According to RS-DDH, ordered Mg0.75Zn0.25Se in R-3m (at 5 GPa) has a theoretical band gap of 1.91 eV. According to TASK, BePb3STe3 in R3m has a theoretical band gap of 1.42 eV.